Formula; Space group; Case; Functional; Remark; log₁₀ solubility of P (P/host atomic ratio) at 800 °C
wolfram; Pm-3n, No. 223; P–vacancy complex, minimum-energy W site, vacancies in thermal equilibrium, PH3 and H2 each at 1 bar, with no compound allowed to form; PBEsol on rescaled r2SCAN geometries; "not checked against measurements; beyond the dilute limit, so only a formal value"; -0.8